Computed values

| formula | case | method | remark | segregation energy relative to a substitutional site in bulk Ir (negative = favorable segregation) [eV] |
|---|---|---|---|---|
| W at the coincidence interface of Ir(111) with N-terminated TiN(111) | most stable interstitial site, one solute atom per 1.02 nm², matched at 16:13 surface cells, rotated by 13.9°, TiN strained by 0.8% and 0.8% | r2SCAN | not checked against measurements; an idealized interface, with no sites tried inside the TiN | -0.50 |
| Zn at the Σ3 (111)[1-10] symmetric tilt grain boundary in fcc Ir | substituting for Ir on the boundary plane, one solute atom per 0.77 nm² | r2SCAN | this method missed its lab check | -0.20 |
| Ru at the coincidence interface of Ir(111) with Ta-terminated WC-type TaN(0001) | substituting on the most compressed Ir site, one solute atom per 1.02 nm², matched at 16:13 surface cells, rotated by 13.9°, TaN strained by 2.7% and 2.7% | r2SCAN | not checked against measurements; an idealized interface, with no sites tried inside the TaN | 0.05 |